compound, system, functional, remark, result
an isolated pair of neutral Cr atoms, "lowest electronic state found, head-on collision, by centre-of-mass energy", scalar-relativistic MP2, "not checked against measurements; less sure, as one determinant describes the pair poorly; far from CCSD(T), as second order isn't enough", distance of closest approach (at 10 eV) 1.137 Å
tetragonal BaTiO3, tungsten replacing barium (W_Ba), r²SCAN with HSE06 band edges, the perfect host is probably unstable at 0 K; a charge may not be stable; such peaks were too low in GaN, emission peak if radiative (hole capture at charge +3) 1.50 eV
F on O's site in amorphous In-Ga-Zn oxide (In:Ga:Zn = 2:1:3), "charge -1, as a fluoride ion, with two electrons trapped near it, with F bonded to Zn at 2.02 Å, Zn at 2.08 Å, Zn at 2.19 Å, Ga at 2.32 Å", r²SCAN, a learned potential made the glass, "highest harmonic wavenumber of the defect's atoms, with the host held 344 cm-1; Bader charge of that F -0.82 e"
"SiCl4 adsorbed on chlorinated m-HfO2(-111) (2.3 nm⁻² terminal Cl, 6.9 nm⁻² bridging Cl)", "adsorbed as the whole molecule, 0.76 per square nanometre", rev-vdW-DF2//r²SCAN+rVV10, not checked against measurements, adsorption energy (negative if bound) -0.33 eV
the aqueous cleavage of the Si-O bond of Si(OH)2F-OSiH3 (a cluster model of SiO2) by H2PO4⁻, "3 further explicit waters, etchant at 1 mol/L, associative path", ωB97M-V/SMD//B3LYP-D4, this method missed its lab check, gas-phase electronic part of the Gibbs energy barrier at 25 °C -117.9 kJ/mol; continuum solvation part of the Gibbs energy barrier at 25 °C 94.0 kJ/mol; zero-point part of the Gibbs energy barrier at 25 °C 10.5 kJ/mol; thermal enthalpy part of the Gibbs energy barrier at 25 °C -2.9 kJ/mol; entropic (-TΔS) part of the Gibbs energy barrier at 25 °C 60.8 kJ/mol
gas-phase reaction Ni(EtCp)2 + HF → Ni(EtCp)F + EtCpH, -, ωB97M-V//PBE0-D3(BJ), not checked against measurements; the saddle lies below the separated products; the barrier from the reactants' complex may be much higher, "activation enthalpy at 298 K (one step, from separated reactants) 54.0 kJ/mol; Gibbs energy of activation at 298 K and 1 bar (one step, from separated reactants) 96 kJ/mol; Gibbs energy of activation at 500 K and 1 bar (one step, from separated reactants) 126 kJ/mol; Gibbs energy of activation at 700 K and 1 bar (one step, from separated reactants) 157 kJ/mol"
Ti5 cluster adsorbed on clean MgO(100), "minimum-energy configuration found, non-reacted with the surface", PBEsol, the same calculation in r2SCAN+rVV10 missed its lab check, binding energy per atom against isolated adatoms (positive if bound) 1.97 eV; energy to detach one atom as an isolated adatom 2.68 eV; energy per atom relative to the bulk metal 1.93 eV; binding energy per atom against free atoms (positive if bound) 3.89 eV; energy to split into adsorbed clusters of 3 and 2 atoms 3.62 eV
polar Pca2₁ Hf0.5Zr0.5O2 containing Be on 6.25% of cation sites together with compensating O-site vacancies on 3.12% of O sites, "zero pressure, one Hf15Zr15Be2O62 SQS", HSE06, not checked against measurements, theoretical band gap (counting any defect levels) 5.61 eV
a free-standing (110) film of 6 cation layers cut from α-PbO2-type (Pbcn) TiO2, "indexed on a 4.5 × 5.5 × 4.9 Å cell, bare", one-shot HSE06 on r²SCAN+rVV10 orbitals and geometries, not checked against measurements; one-shot gaps come out too wide in this compound; the k-mesh can miss a band edge, "electron affinity (from the bulk band edge, mean of both faces) 3.58 eV"
"amorphous mixed oxide of indium, gallium and zinc in the atomic proportions 3:1:2", "O atom (bonded to 1 In and 3 Zn; 3.06 Å from the defect) at an O vacancy (charge 0; the missing O was bonded to 2 In, 1 Ga and 1 Zn; nearest metals Ga at 1.5 Å, In at 1.9 Å, Zn at 2.0 Å, In at 2.6 Å and Ga at 3.0 Å)", LAK on r²SCAN geometries, such values missed their lab check; a learned potential made the glass, quadrupole coupling C_Q of ¹⁷O -2.83 MHz
gas-phase reaction CH2NH → HCN + H2, -, r²SCAN+rVV10//PBE0-D3(BJ), not checked against measurements, reaction enthalpy at 298 K 59.1 kJ/mol
"zinc- and zirconium-codoped wurtzite AlN, with 12.5% and 12.5% of cation sites occupied, respectively", "unstressed single-domain crystal, disorder represented by a single Al36Zn6Zr6N48 quasirandom cell", LDA, not checked against measurements, elastic constant C11 333 GPa; elastic constant C12 152 GPa; elastic constant C13 127 GPa; elastic constant C33 264 GPa; elastic constant C44 96 GPa